Calculated properties

We ran r2SCAN+rVV10 with HSE06 band edges on interstitial Ar in zinc-blende InAs (space group F-43m) (remark: a lower state may be missing; this method missed its lab check) and found that its only stable charge state is 0.00 e.

We ran DD-RSH-CAM on Ge-site Sn in alpha-germanium selenide and found that its only stable charge state is 0.00 e.